DFT results

compound, space group, method, enthalpy of formation [eV atom⁻¹]
trigonal Pd2Cu9Au2Zn3Sb2, "P-3m1, No. 164", DFT-r2SCAN, -0.08